r2SCAN+rVV10 run on antipolar orthorhombic (Pbca) HfO2 with Ca on 3.12% of the cation sites and compensating vacancies on 1.56% of the O sites, clamped to the polar phase's (001) plane at -1% biaxial strain, in its own lowest orientation, one quasi-random Hf31CaO63 cell finished: average effective coordination number of Ca = 6.0, mean Ca bond length = 2.290 angstrom, average effective coordination number of Hf = 6.7, mean Hf bond length = 2.124 angstrom, average effective coordination number of O = 3.4, mean O bond length = 2.125 angstrom
r2SCAN with HSE06 band edges run on tetragonal GeSi3 (P-4m2, No. 115), Y_{Si}, at the 2g position of the ordered alloy, a site surrounded by 2 Si and 2 Ge atoms at 2.38 Å on average (remark: a charge may not be stable; less sure for a partly filled d or f shell; this method missed its lab check) finished: (1+/0) charge transition level above the VBM = 0.35 eV, (1+/0) charge transition level below the CBM = 0.58 eV, (0/1-) charge transition level above the VBM = 0.38 eV, (0/1-) charge transition level below the CBM = 0.54 eV
rev-vdW-DF2 run on clean (0001) facet of α-phase Al2O3, ordered monolayer of the sulfonic acid C18H38O3S (R-SO3H → RSO3* + H*, R = octadecyl, H* on a surface anion), molecules packed at 2.56 per nm², 1 to a cell finished: number of gauche defects in the chains = 0 per cell, mean number of surface anchoring bonds = 2 per molecule, average O–Al bond length (molecule–surface) = 1.88 angstrom
optB88-vdW//rev-vdW-DF2 run on H-transfer step from adsorbed CH3NCH2 to the Ir(111) surface, CH3NCH2* → CH3NCH* + H* (remark: the same calculation in rev-vdW-DF2 missed its lab check) finished: forward barrier Ea,fwd, referenced to the adsorbed reactant = 0.68 eV, apparent activation barrier, referenced to the gas-phase reactant = -1.23 eV
ωB97X-D3(BJ) run on gaseous RhS2, name: rhodium disulfide (remark: a ground state's spin is unsure; a species has a lower, rearranged form) finished: Rh–S distance (center to ligand) = 2.054 angstrom, angle subtended at Rh by two S atoms = 106 deg
LAK + Boltzmann transport with a constant relaxation time run on KNi2In9 (P6/mmm), r2SCAN structure (remark: the same calculation in r2SCAN missed its lab check on Hall coefficients for a constant mean free path; a component's sign depends on the scattering that is assumed) finished: ordinary RH at 295 K (H ∥ a, low-field limit, negative if electron-like) = 5.82 ×10⁻¹⁰ m³/C, ordinary Hall coefficient R0 in the low-field limit (T = 295 K, H ∥ c, negative for electrons) = 8.00 ×10⁻¹⁰ m³/C, directional mean of the ordinary Hall coefficient for ωcτ ≪ 1 at 295 K (RH < 0 for electrons) = 6.55 ×10⁻¹⁰ m³/C
ωB97M-V//r2SCAN+rVV10 run on Ge(100)-(2×1):H with one H per dimer atom, full inhibitor layer of (dimethylamino)trimethylsilane (bound by SiMe3(NMe2) + H* → SiC3H9* + C2H7N), 3.1 molecules per nm² in a 1.28 nm² surface cell (remark: r2SCAN+rVV10 missed its lab check on layers' densities and losses; the full layer is unfavourable at 200 °C and 100 Pa; this layer may not form) finished: average energy change of the reaction per molecule = 0.04 eV, ΔEr of re-attaching the weakest-held molecule = 0.32 eV
ωB97M-V//PBE0-D3(BJ) run on gas-phase reaction In(NEtMe)3 → InH(NEtMe)2 + MeN=CHMe (remark: not checked against measurements) finished: one-step enthalpy of the transition state relative to the reactants at 298 K = 137.7 kJ/mol, Gibbs free energy of activation at 298 K and 1 bar (one step) = 140 kJ/mol, Gibbs free energy of activation at 500 K and 1 bar (one step) = 142 kJ/mol, Gibbs free energy of activation at 700 K and 1 bar (one step) = 143 kJ/mol
RPBE//rev-vdW-DF2 run on reaction Ni(dmap)* → Ni(CH3N(CH3)CHCH(CH3)O)* + H* on Si-terminated NiSi2(111), dmap: 1-dimethylamino-2-propoxide (remark: this method puts whole depositions too far uphill) finished: ΔE_rxn (species adsorbed separately) = 0.54 eV
DFT-r2SCAN run on wurtzite GaN with Ge on 18.8% of the cation sites and compensating vacancies on 6.25% of the cation sites, stress-free, one quasi-random Ga36Ge9N48 cell (remark: not checked against measurements) finished: κ⊥ (static, perpendicular to c, fixed strain) = 9.79, c-axis static dielectric constant, strain-clamped = 10.89
PBEsol (partly with r2SCAN force constants) + T-matrix and Boltzmann transport run on 3C-SiC (F-43m), Ga on Si's site, charge -1, no free-carrier scattering (remark: the same calculation in r2SCAN missed its lab check on dopants that give free carriers; the defect's scattering is probably a little low; may not be converged in the phonon mesh) finished: κph (T = 300 K, n_def = 1 × 10¹⁷ cm⁻³) = 481 W m⁻¹ K⁻¹, κ_lat(300 K) at a defect concentration of 1×10¹⁸ cm⁻³ = 466 W m⁻¹ K⁻¹, lattice thermal conductivity at 300 K for a defect concentration of 1 × 10¹⁹ cm⁻³ = 391 W m⁻¹ K⁻¹, lattice contribution to the thermal conductivity at 300 K with 1 × 10²⁰ defects per cm³ = 234 W m⁻¹ K⁻¹, lattice thermal conductivity κL (300 K, 1e21 defects/cm³) = 104 W m⁻¹ K⁻¹
transition-state theory on HSE06-D3(BJ)//r2SCAN+rVV10 run on (101) surface of α-cristobalite SiO2 with an areal chlorine density of 4.9 nm⁻², reaction Cl* + SiMe3(NMe2) → NMe2* + SiMe3Cl (SiMe3(NMe2) = (dimethylamino)trimethylsilane), A = 1.63 nm², P = 10 Pa (remark: r2SCAN+rVV10 missed its lab check on sticking probabilities) finished: log10(r_net / s⁻¹) per site at 150 °C, competing reactions neglected = -19.5, log10(r_net / s⁻¹) per site at 250 °C, competing reactions neglected = -16.4, log10(r_net / s⁻¹) per site at 350 °C, competing reactions neglected = -14.3, log10(r_net / s⁻¹) per site at 450 °C, competing reactions neglected = -12.7
rev-vdW-DF2 run on CpH on Rh(211) finished: shortest adsorbate-to-substrate C–Rh bond distance = 2.15 angstrom, maximum C-C bond length within the adsorbate = 1.52 angstrom
rev-vdW-DF2//r2SCAN+rVV10 run on amorphous HfO2 with 6.7 OH per nm², AsH3 adsorbed, 1.19 nm² cell (remark: not checked against measurements; one patch of a glass that a learned potential made) finished: molecular E_ads, negative for exothermic adsorption = -0.43 eV
r2SCAN+rVV10 run on MgCp2 adsorbed on bare CoSi2(111), ending in a Si-Co-Si trilayer, molecular adsorption, coverage 0.91 nm⁻² (remark: not checked against measurements; partly dissociated, with a bond stretched by over 18%) finished: adsorption energy, negative when adsorption is favourable = -1.40 eV
DFT-r2SCAN run on Ru(0001)/amorphous SiO2/Ru(0001) structure with its oxygen content raised by 1.1 atoms per nm², heterointerface 2 (remark: one small model of the interface) finished: density per area of Ru–O bonds joining the electrode to the oxide = 8.4 per nm², mean electrode-to-oxide Ru-O bond length = 2.24 angstrom, density per area of Ru–Si bonds joining the electrode to the oxide = 1.1 per nm², mean electrode-to-oxide Ru-Si bond length = 2.34 angstrom